DFT results

[r2SCAN] the Σ73 (981)[-111] symmetric tilt grain boundary in bcc W: d_min(W-W) = 2.48 Å